Calculated properties

At the r2SCAN level, a Fe<sub>i</sub> center in Cs2 K2 O5 Te1 in P4<sub>2</sub>/mnm shows a volume that one added Fe atom takes up of 47.4 Å³ and a change of the cell's net moment with one Fe atom added of 4 μB.